According to HSE06 on r²SCAN geometries, a Ga atom (with a share of the trapped electrons; neighbours O at 1.86, 1.87 and 1.95 Å; nearest metal Zn at 2.64 Å; 1.52 Å from the defect) at an O vacancy (charge 0; the missing O was bonded to 1 In, 2 Ga and 1 Zn; nearest metals Ga at 1.5 Å, Zn at 1.7 Å, Ga at 2.4 Å, In at 2.5 Å and In at 3.5 Å) in amorphous InGaZnO4 (cooled at 270 K/ps) (remark: such values missed their lab check; a learned potential made the glass) has a C_Q(⁷¹Ga) of 17.7 MHz and an asymmetry parameter η of the electric field gradient tensor of 0.20.